Simulation summary

| formula | symmetry | functional | result |
|---|---|---|---|
| tetragonal ordered Zr0.75Ti0.25O2 | I-42m, no. 121 | r2SCAN meta-GGA | E_form -3.62 eV per atom |
| tetragonal V5WSi2 | P-4, no. 81 | r2SCAN meta-GGA | V/N 13.6 Å³ per atom |
| MoRe2B6 | Cmcm | r2SCAN meta-GGA | E_form -0.43 eV per atom |
| TlBaMg3V3O12 | C2/c | r2SCAN meta-GGA | bulk modulus B0 93 GPa |